Computed values

Task: estimate the HSE06 on r2SCAN geometries result for an In atom (neighbours O at 2.06, 2.07, 2.17 and 2.21 Å; nearest metal In at 2.93 Å; 1.86 Å from the defect) with the most spin in its sphere at an O vacancy (charge +1; the missing O was bonded to 2 In and 1 Zn; nearest metals In at 1.9 Å, In at 1.9 Å, Zn at 2.9 Å, Zn at 3.4 Å and Ga at 3.6 Å) in amorphous InGaZnO4 (remark: a learned potential made the glass; this form is never the stable one in HSE06).
Answer: spin-up minus spin-down s-electron count in the atomic PAW sphere 0.087 electrons, p-orbital spin population in the atom's PAW sphere 0.080 electrons and d contribution to the atomic spin moment inside the PAW sphere 0.016 electrons